formula & system & method & remark & initial-state O 1s binding-energy shift (relative to its element's mean in the defect-free film) [eV] & initial-state O 1s binding-energy shift (relative to the same atom without the defect) [eV] \\
\hline
amorphous Ga-Zn-O with Ga:Zn = 5:1 & O atom (bonded to 4 Ga; 3.04 Å from the defect) at an O vacancy holding one H (charge -1; as H on metal; the missing O was bonded to 2 Ga and 1 Zn; nearest metals Ga at 1.4 Å, Ga at 1.8 Å, Zn at 2.8 Å, Ga at 3.2 Å and Ga at 3.3 Å) & r²SCAN & not checked against measurements; a learned potential made the glass; metals trap two of the electrons; without the cell's charged background, about 0.2 eV higher per unit of positive charge; with the core hole its sign may differ & 0.05 & -0.21 \\